DFT results

At the r2SCAN molecular dynamics level, the recoil ejection of O from the surface of unterminated α-Al2O3(0001) (kick 50° from the outward normal at a random open azimuth to the O atom, which has 3 O-Al bonds to the surface and lies 0.14 Å below the highest atom, 1.37 nm² cell at 0 K, one trajectory after a recoil of 15.08 eV) shows a rise of the O (at 52.49 fs) of 3.55 Å, a rise of the O (at 61.26 fs) of 4.01 Å and a rise of the O (at 71.9 fs) of 4.53 Å.

At the r2SCAN molecular dynamics level, the recoil ejection of O from the surface of clean Al(110) surface after addition of 2.2 O/nm² (kick along the outward normal to the O atom, which has 3 O-Al bonds to the surface and is outermost, 0.90 nm² cell at 0 K, one trajectory after a recoil of 9.691 eV) shows a rise of the O (at 5.07 fs) of 0.54 Å, a rise of the O (at 10.69 fs) of 1.07 Å, a rise of the O (at 16.22 fs) of 1.51 Å, a rise of the O (at 24.2 fs) of 2.03 Å, a rise of the O (at 33.48 fs) of 2.54 Å and a rise of the O (at 44.23 fs) of 3.04 Å.